Calculations on K4Na2Fe(HF2)3F6 (P2) with r2SCAN+U yield a V_zz at the Fe nucleus of 0.38 ×10²¹ V/m² and an iron electric field gradient (EFG) asymmetry parameter of 0.12.

Calculations on La2Pd4Zn3Ga (P-4m2) with r2SCAN meta-GGA yield a V_zz at the La nucleus of -1.52 ×10²¹ V/m², a lanthanum electric field gradient (EFG) asymmetry parameter of 0.33, an absolute value of the nuclear quadrupole coupling constant of lanthanum of 7.58 MHz, a maximum lanthanum nuclear quadrupole resonance (NQR) frequency of 1.61 MHz, a V_zz at the Ga nucleus of -2.64 ×10²¹ V/m² and a gallium electric field gradient (EFG) asymmetry parameter of 0.00.

Calculations on CsUBS4 (P21/m) with r2SCAN meta-GGA yield a V_zz at the Cs nucleus of 7.53 ×10²¹ V/m², a cesium electric field gradient (EFG) asymmetry parameter of 0.02, an absolute value of the nuclear quadrupole coupling constant of cesium of 0.625 MHz, a maximum cesium nuclear quadrupole resonance (NQR) frequency of 0.134 MHz, a V_zz at the B nucleus of 0.23 ×10²¹ V/m² and a boron electric field gradient (EFG) asymmetry parameter of 0.10.

Calculations on RbKFe2P2 (P4mm) with r2SCAN+rVV10 yield a V_zz at the Rb nucleus of -4.25 ×10²¹ V/m², a rubidium electric field gradient (EFG) asymmetry parameter of 0.07, an absolute value of the nuclear quadrupole coupling constant of rubidium of 13.7 MHz, a maximum rubidium nuclear quadrupole resonance (NQR) frequency of 6.86 MHz, a V_zz at the K nucleus of -1.02 ×10²¹ V/m² and a potassium electric field gradient (EFG) asymmetry parameter of 0.09.

Calculations on Cu2AsSe4 (P-42m) with r2SCAN meta-GGA yield a V_zz at the Cu nucleus of 1.61 ×10²¹ V/m², a copper electric field gradient (EFG) asymmetry parameter of 0.64, an absolute value of the nuclear quadrupole coupling constant of copper of 8.54 MHz, a maximum copper nuclear quadrupole resonance (NQR) frequency of 4.55 MHz, a V_zz at the As nucleus of -2.04 ×10²¹ V/m² and an arsenic electric field gradient (EFG) asymmetry parameter of 0.00.

With r2SCAN meta-GGA, we obtain for HfZrTiRh (Imm2) a V_zz at the Hf nucleus of -6.57 ×10²¹ V/m², a hafnium electric field gradient (EFG) asymmetry parameter of 0.49, an absolute value of the nuclear quadrupole coupling constant of hafnium of 536 MHz, a maximum hafnium nuclear quadrupole resonance (NQR) frequency of 112 MHz, a V_zz at the Zr nucleus of 7.58 ×10²¹ V/m² and a zirconium electric field gradient (EFG) asymmetry parameter of 0.15.

With r2SCAN meta-GGA, we obtain for K3BiF6 (P21/c) a V_zz at the Bi nucleus of 4.98 ×10²¹ V/m², a bismuth electric field gradient (EFG) asymmetry parameter of 0.40, an absolute value of the nuclear quadrupole coupling constant of bismuth of 50.8 MHz and a maximum bismuth nuclear quadrupole resonance (NQR) frequency of 8.36 MHz.

With r2SCAN meta-GGA, we obtain for Mg3ZrAu4 (P4/mmm) a V_zz at the Zr nucleus of 1.43 ×10²¹ V/m², a zirconium electric field gradient (EFG) asymmetry parameter of 0.00, an absolute value of the nuclear quadrupole coupling constant of zirconium of 6.09 MHz and a maximum zirconium nuclear quadrupole resonance (NQR) frequency of 1.83 MHz.

Calculations on KLiMn2Si4O12 (C2/m) with r2SCAN+U yield a V_zz at the K nucleus of 0.74 ×10²¹ V/m², a potassium electric field gradient (EFG) asymmetry parameter of 0.65, an absolute value of the nuclear quadrupole coupling constant of potassium of 1.08 MHz, a maximum potassium nuclear quadrupole resonance (NQR) frequency of 0.579 MHz, a V_zz at the Li nucleus of 0.055 ×10²¹ V/m² and a lithium electric field gradient (EFG) asymmetry parameter of 0.39.

With r2SCAN meta-GGA, we obtain for Ce2HSe2F (P-6m2) a V_zz at the H nucleus of -0.34 ×10²¹ V/m², a hydrogen electric field gradient (EFG) asymmetry parameter of 0.03, an absolute value of the nuclear quadrupole coupling constant of hydrogen of 0.024 MHz, a maximum hydrogen nuclear quadrupole resonance (NQR) frequency of 0.018 MHz, a V_zz at the Se nucleus of 3.32 ×10²¹ V/m² and a selenium electric field gradient (EFG) asymmetry parameter of 0.08.

Calculations on stibioclaudetite (SbAsO3) with r2SCAN+rVV10 yield a V_zz at the Sb nucleus of -38.5 ×10²¹ V/m², an antimony electric field gradient (EFG) asymmetry parameter of 0.23, an absolute value of the nuclear quadrupole coupling constant of antimony of 505 MHz, a maximum antimony nuclear quadrupole resonance (NQR) frequency of 150 MHz, a V_zz at the As nucleus of -27.7 ×10²¹ V/m² and an arsenic electric field gradient (EFG) asymmetry parameter of 0.09.

Calculations on YMg4Ag (P-62m) with r2SCAN meta-GGA yield a V_zz at the Y nucleus of 1.97 ×10²¹ V/m² and an yttrium electric field gradient (EFG) asymmetry parameter of 0.10.

Calculations on ScRh2P2 (I4/mmm) with r2SCAN meta-GGA yield a V_zz at the P nucleus of 2.14 ×10²¹ V/m² and a phosphorus electric field gradient (EFG) asymmetry parameter of 0.00.

With r2SCAN meta-GGA, we obtain for MnAu4 (Immm) a V_zz at the Mn nucleus of -0.62 ×10²¹ V/m², a manganese electric field gradient (EFG) asymmetry parameter of 0.24, an absolute value of the nuclear quadrupole coupling constant of manganese of 4.93 MHz and a maximum manganese nuclear quadrupole resonance (NQR) frequency of 1.46 MHz.

With r2SCAN meta-GGA, we obtain for GaOF (P21/c) a V_zz at the Ga nucleus of -6.11 ×10²¹ V/m², a gallium electric field gradient (EFG) asymmetry parameter of 0.44, an absolute value of the nuclear quadrupole coupling constant of gallium of 25.3 MHz, a maximum gallium nuclear quadrupole resonance (NQR) frequency of 13.0 MHz, a V_zz at the O nucleus of -9.27 ×10²¹ V/m² and an oxygen electric field gradient (EFG) asymmetry parameter of 0.49.

With r2SCAN+rVV10, we obtain for Sr4As (Pm-3m) a V_zz at the As nucleus of 0.00 ×10²¹ V/m².